## gaseous SiMe2(NC4H8), name: dimethyl(pyrrolidino)silicon
binary-encounter-Bethe (BEB) theory on Hartree-Fock orbitals with an ωB97M-V threshold results
remark: not checked against measurements
peak total electron-impact ionisation cross-section: 21.3 Å²
incident electron energy at maximum ionization cross section: 72 eV